Simulation summary

| formula | space group | system | theory | remark | result |
|---|---|---|---|---|---|
| InSc3N4(010) slab | P2_1/m, monoclinic | thickness t = 8.1 Å | PET-OMat-S (machine-learned potential) | - | γ_surf 2.29 J/m² |
| Ti2SSe3 | P3m1, trigonal | - | PBE+D3(BJ) | - | unit-cell edge length a 3.447 angstrom; lattice constant c 11.60 angstrom |
| Sr2F3Cl | R3m, rhombohedral | - | PET-MAD-S 1.6 (machine-learned potential) | without LO-TO splitting | top zone-centre optical mode 336 1/cm |
| NbSi3C4 | P3m1 | B substituting for C (site 2 of 4), 1 in 16 | PBE | - | unit-cell edge length a 3.162 angstrom; lattice constant c 10.66 angstrom; average distance from the impurity site to the 3 nearest atoms 1.993 angstrom; per-atom volume change ΔV/V_0 0.930 % |
| Al4Y3LaO12 | Im-3m, cubic | - | MACE-MPA-0+D3(BJ) (machine-learned potential) | - | volume per atom 10.2 Å^3/atom |
| GeSi2 | P3m1, trigonal | - | HSEsol | - | calculated E_g 1.10 eV |
| InAs | P3m1 | Te substituting for As, 1 in 18 | PBEsol | doubtful | energy of substitution 0.17 eV |
| VTiSi4 | P2/c, monoclinic | - | WC | - | near-Fermi-level density of states (DOS, window half-width ≈ 0.4 eV) 0.368 states/eV per atom |
| HfSSe | P21/m | sheet, 3 layers | r2SCAN+D3(BJ) | - | valence band maximum below the vacuum level 6.15 eV |
| ZnMnSe2(10-10) slab | P-3m1, trigonal | thickness t = 13.0 Å | PBEsol | - | γ_surf 0.50 J/m² |
| lithium niobite(11-20) slab | P6_3/mmc, hexagonal | thickness t = 4.3 Å | MACE-MPA-0+D3(BJ) (machine-learned potential) | - | γ_surf 1.97 J/m² |
| InAgAu3(11-20) slab | P3m1, trigonal | thickness t = 4.6 Å | PBE+D3(BJ) | doubtful | near-Fermi-level density of states (DOS, window half-width ≈ 0.2 eV) 0.278 states/eV per atom |